DFT results

Calculations on AuRbICl in Cm (on the lattice of KAuICl) with DFT (r2SCAN) yield a calculated Eg^dir of 3.678 eV.

With hybrid DFT (HSE06), we obtain for AgLa5 in P4/mmm an average DOS within approximately ±0.2 eV of the Fermi level of 1.365 states/eV per atom, a polycrystalline shear modulus in the Voigt-Reuss-Hill approximation of 13.24 GPa, a Young's modulus (Voigt–Reuss–Hill average) of 33.87 GPa, an elastic tensor component C11 of 44.01 GPa, an elastic tensor component C12 of 15.49 GPa and an elastic tensor component C13 of 21.40 GPa.

Calculations on Ta2GaC MAX phase in P63/mmc (+2.4% biaxial strain in the (0001) plane) with HISS+SOC yield a calculated bandgap energy of 0.0 eV.

With DFT-PBEsol, we obtain for Al5C3N in P6_3mc (+3% biaxial strain in the (10-10) plane, other dimensions held) a static dielectric constant of 17.

Calculations on AlInZnS4 in I-4 with DFT-PBEsol yield a bulk modulus K of 43 GPa.

With DFT-PBEsol, we obtain for NiMoTi in I4mm a formation enthalpy of -0.1 eV atom⁻¹.

Calculations on Li2In2SeS3 in C2 with optB88-vdW yield an average electron effective mass of 0.28 m0.

Calculations on Al2GaSc2N5 in R3m with DFT-PBEsol yield a mean atomic volume of 10 Å^3/atom.

Calculations on Al2AgKS4 in I-42m with DFT (r2SCAN) yield a mean atomic volume of 24 Å^3/atom.

With hybrid DFT (HSE06), we obtain for Gd2Si2O7 in C2/m a bulk modulus K of 142 GPa.

With DFT-PBEsol, we obtain for AgScSe2 in P2/m an average electron effective mass of 0.59 m0.

Calculations on Hf3ZrTi2Au3Cu3 in Cmm2 with DFT (r2SCAN) yield a maximum first-shell bond length around hafnium of 3.361 Å.

Calculations on InV3 in Pm-3n (at 6 GPa) with SG4 yield an average DOS within approximately ±0.2 eV of the Fermi level of 1.898 states/eV per atom.

With hybrid DFT (HSE06), we obtain for MgHfIrRh in F-43m a lowest optical phonon frequency at Γ (imaginary shown as negative) of 160.6 1/cm.

With r2SCAN+rVV10, we obtain for Cd3HgS2Te2 in R3m a mean atomic volume of 30 Å^3/atom.

With HLE17, we obtain for Sn2Be2P3As in C2 (-2.4% biaxial strain in the (001) plane) a calculated Eg^dir of 1.598 eV.

With sX-LDA, we obtain for RbGeAs in P3m1 a calculated Eg^dir of 0.473 eV.

Calculations on In2Cu2Co2TiZr in P-4m2 (+1.6% biaxial strain in the (110) plane) with DFT (r2SCAN) yield a lowest optical phonon frequency at Γ (imaginary shown as negative) of 65.39 1/cm.

With r2SCAN+rVV10, we obtain for Zn2OS in Pmmn an average electron effective mass of 0.42 m0.

Calculations on CdCuAgGeSe2S2 in C2 with hybrid DFT (HSE06) yield a formation enthalpy of -0.5 eV atom⁻¹.

As measured, unstrained Ga2Se3 (α, sphalerite, F-43m) has a smallest direct gap of 2.1 eV. With DFT (LDA), we obtain for Ga2Se3 in I41md (+2.4% biaxial strain in the (001) plane) a calculated Eg^dir of 1.655 eV.

With PET-OMAD-S (machine-learned potential), we obtain for Ca2MgPd2 in Immm (+1.6% biaxial strain in the (001) plane) a lowest optical phonon frequency at Γ (imaginary shown as negative) of 92.18 1/cm.

Calculations on MoBr6 in P-31m (at 1.5 GPa) with HISS yield a calculated Eg^dir of 0.809 eV.

Calculations on Ga2V3HfC2 in P3m1 with r2SCAN+SOC yield an average DOS within approximately ±0.2 eV of the Fermi level of 0.511 states/eV per atom.